{"formula": "Cs2FeCuH6", "sg": "P-3m1, #164", "xc": "DFT (r2SCAN)", "rate of change of the band gap with pressure [meV/GPa]": -13.5, "calculated band-gap deformation potential dE_g/d ln V [eV]": 0.33, "calculated logarithmic volume derivative of the minimum direct bandgap [eV]": 0.55, "logarithmic derivative of the magnetic moment with respect to volume": 0.29, "bulk modulus of elasticity [GPa]": 24.2}
{"formula": "InGaSiF6", "sg": "P3m1, #156", "xc": "DFT (r2SCAN)", "rate of change of the band gap with pressure [meV/GPa]": -254, "calculated band-gap deformation potential dE_g/d ln V [eV]": 4.23, "calculated logarithmic volume derivative of the minimum direct bandgap [eV]": 4.23, "bulk modulus of elasticity [GPa]": 16.7}
{"formula": "β-NaGaO2", "xc": "DFT (r2SCAN)", "rate of change of the band gap with pressure [meV/GPa]": 35.2, "calculated band-gap deformation potential dE_g/d ln V [eV]": -2.77, "calculated logarithmic volume derivative of the minimum direct bandgap [eV]": -2.77, "bulk modulus of elasticity [GPa]": 78.8}
{"formula": "BiIrS", "sg": "P213", "xc": "DFT (r2SCAN)", "rate of change of the band gap with pressure [meV/GPa]": 14.7, "calculated band-gap deformation potential dE_g/d ln V [eV]": -2.02, "calculated logarithmic volume derivative of the minimum direct bandgap [eV]": -0.88, "bulk modulus of elasticity [GPa]": 137}
{"formula": "orthorhombic CaTiO3", "sg": "Pnma", "measured": "bulk modulus 177 GPa (perovskite, isotropic aggregate)", "xc": "DFT (r2SCAN)", "rate of change of the band gap with pressure [meV/GPa]": 10.1, "calculated band-gap deformation potential dE_g/d ln V [eV]": -1.94, "calculated logarithmic volume derivative of the minimum direct bandgap [eV]": -1.94, "bulk modulus of elasticity [GPa]": 191}
{"formula": "C20H8F12N2O8Ru2", "sg": "P-1, #2", "xc": "r2SCAN+rVV10", "rate of change of the band gap with pressure [meV/GPa]": -28.4, "calculated band-gap deformation potential dE_g/d ln V [eV]": 0.36, "calculated logarithmic volume derivative of the minimum direct bandgap [eV]": 0.37, "bulk modulus of elasticity [GPa]": 12.8}
{"formula": "NiCo(PO4)2", "sg": "P21/m, #11", "xc": "r2SCAN+U", "rate of change of the band gap with pressure [meV/GPa]": 27.8, "calculated band-gap deformation potential dE_g/d ln V [eV]": -1.95, "calculated logarithmic volume derivative of the minimum direct bandgap [eV]": -2.01, "logarithmic derivative of the magnetic moment with respect to volume": 0.42, "bulk modulus of elasticity [GPa]": 69.9}
{"formula": "Na2MgMnO4", "sg": "P2/m, #10", "xc": "r2SCAN+U", "rate of change of the band gap with pressure [meV/GPa]": 26.2, "calculated band-gap deformation potential dE_g/d ln V [eV]": -3.20, "calculated logarithmic volume derivative of the minimum direct bandgap [eV]": -3.86, "logarithmic derivative of the magnetic moment with respect to volume": 0.42, "bulk modulus of elasticity [GPa]": 122}
{"formula": "pyrostilpnite Ag3SbS3", "xc": "DFT (r2SCAN)", "rate of change of the band gap with pressure [meV/GPa]": -112, "calculated band-gap deformation potential dE_g/d ln V [eV]": 3.27, "calculated logarithmic volume derivative of the minimum direct bandgap [eV]": 2.48, "bulk modulus of elasticity [GPa]": 29.1}
{"formula": "ZnMoO4", "sg": "P2/c", "xc": "DFT (r2SCAN)", "rate of change of the band gap with pressure [meV/GPa]": -9.2, "calculated band-gap deformation potential dE_g/d ln V [eV]": 1.32, "calculated logarithmic volume derivative of the minimum direct bandgap [eV]": 1.08, "bulk modulus of elasticity [GPa]": 144}
{"formula": "Ba2GaAsTe5", "sg": "Pnma", "xc": "r2SCAN+rVV10", "rate of change of the band gap with pressure [meV/GPa]": -54.2, "calculated band-gap deformation potential dE_g/d ln V [eV]": 1.41, "calculated logarithmic volume derivative of the minimum direct bandgap [eV]": 1.48, "bulk modulus of elasticity [GPa]": 26.0}
{"formula": "PbTbCuSe3", "sg": "Pnma, #62", "xc": "DFT (r2SCAN)", "remark": "4f levels left out", "rate of change of the band gap with pressure [meV/GPa]": -7.7, "calculated band-gap deformation potential dE_g/d ln V [eV]": 0.40, "calculated logarithmic volume derivative of the minimum direct bandgap [eV]": -0.56, "bulk modulus of elasticity [GPa]": 52.3}
{"formula": "C3H4N4", "sg": "P-1, #2", "xc": "r2SCAN+rVV10", "rate of change of the band gap with pressure [meV/GPa]": -89.9, "calculated band-gap deformation potential dE_g/d ln V [eV]": 1.38, "calculated logarithmic volume derivative of the minimum direct bandgap [eV]": 1.38, "bulk modulus of elasticity [GPa]": 15.3}
{"formula": "Ca3Ni3PdO8", "sg": "R-3m, #166", "xc": "r2SCAN+U", "rate of change of the band gap with pressure [meV/GPa]": -15.1, "calculated band-gap deformation potential dE_g/d ln V [eV]": 2.14, "calculated logarithmic volume derivative of the minimum direct bandgap [eV]": 1.88, "logarithmic derivative of the magnetic moment with respect to volume": -0.01, "bulk modulus of elasticity [GPa]": 142}
{"formula": "SnGe2Se6", "sg": "C2/c, #15", "xc": "r2SCAN+rVV10", "rate of change of the band gap with pressure [meV/GPa]": -56.3, "calculated band-gap deformation potential dE_g/d ln V [eV]": 1.26, "calculated logarithmic volume derivative of the minimum direct bandgap [eV]": 1.28, "bulk modulus of elasticity [GPa]": 22.4}
{"formula": "BaAl2TeO6", "sg": "C2/c, #15", "xc": "DFT (r2SCAN)", "rate of change of the band gap with pressure [meV/GPa]": 7.0, "calculated band-gap deformation potential dE_g/d ln V [eV]": -0.44, "calculated logarithmic volume derivative of the minimum direct bandgap [eV]": -0.31, "bulk modulus of elasticity [GPa]": 62.6}